Calculated properties

With DFT (PBEsol), we obtain for tantalum-site tungsten in zirconium tantalum carbide (ZrTaC2) (R-3m) (doped with 12.5% tungsten) a lattice parameter a of 3.202 Å, a unit-cell parameter c of 15.78 Å, an avg. dopant–NN distance (6 neighbors) of 2.209 Å and a relative change in mean atomic volume of -0.534 %.